Simulation summary

isolated copper adatom on the (111) surface of aluminum subjected to 1.5% tensile biaxial strain by transition-state theory on PBEsol with r²SCAN+rVV10's prefactor (remark: not checked against measurements; the prefactor is assumed, and may be tenfold off) => per-path rate constant for adatom exchange with a surface atom at 25 °C 560000 s⁻¹, per-path rate constant for adatom exchange with a surface atom at 100 °C 1.2e+07 s⁻¹, per-path rate constant for adatom exchange with a surface atom at 250 °C 4.3e+08 s⁻¹, per-path rate constant for adatom exchange with a surface atom at 400 °C 3.1e+09 s⁻¹
single Si atom adsorbed on Cu(110) by transition-state theory on PBEsol with r²SCAN+rVV10's prefactor (remark: the same calculation in r2SCAN+rVV10 missed its lab check on barriers; the prefactor is assumed, and may be tenfold off) => per-path rate constant for adatom exchange with a surface atom at 25 °C 1.6e+07 s⁻¹, per-path rate constant for adatom exchange with a surface atom at 100 °C 2e+08 s⁻¹, per-path rate constant for adatom exchange with a surface atom at 250 °C 3.5e+09 s⁻¹, per-path rate constant for adatom exchange with a surface atom at 400 °C 1.7e+10 s⁻¹